First-principles data

rev-vdW-DF2 gives the band of the C-C stretch of CH bonded to two C and Ru (mixed with the bend of CH bonded to two C and Ru; the lower in wavenumber of 2 such; 2 modes per cell) at the reacting site before the step O-Ru(EtCp)* + N2H4 → O-Ru(NHNH2)* + EtCpH (earlier: Ru(EtCp)(dmpd) binds at O-H and loses dmpd as Hdmpd; dmpd = 2,4-dimethylpentadienyl) on (101) surface of α-cristobalite SiO₂ with 4.9 Q³ silanols/nm² (1.6 nm² cell) a mean bond length ⟨r⟩ of the stretching bonds of 1.440 angstrom.